First-principles data

crystal & case & functional & remark & E$_{b}$ (energy cost of separating the pair) for (C$_{\mathrm{O}}$–H$_{\mathrm{i}}$)$^{5+}$ formed from C$_{\mathrm{O}}^{4+}$ + H$_{\mathrm{i}}^{1+}$ [eV] \\
\hline
cubic In$_{2}$O$_{3}$ & complex of a hydrogen interstitial defect and carbon replacing oxygen (H$_{\mathrm{i}}$–C$_{\mathrm{O}}$) & PBE0 & the host may rearrange around C_O–H_i(+5); C_O–H_i(+5) may not be converged; the host may rearrange around C_O(+4) & -1.10 \\